Compound	Symmetry	System	Functional	Result
MgRh<sub>6</sub>SiAs<sub>3</sub>(11-21)	P-6m2	-	r²SCAN	surface energy 1.53 J/m²
defect chalcopyrite zinc gallium telluride	I-4	-	an optimally tuned hybrid (PBE-based)	tuned share of exact exchange at short range 30.2 %; spread of the Wannier function that it's tuned on 3.31 Å²
La<sub>8</sub>Sn<sub>5</sub>Bi intermetallic	I-4	(100) surface	r2SCAN+rVV10	surface energy 1.02 J/m²
Cu<sub>16</sub>Cd<sub>7</sub>NiO<sub>32</sub> (copper cadmium nickel oxide)	I-4	-	r2SCAN+U	energy of formation -0.82 eV per atom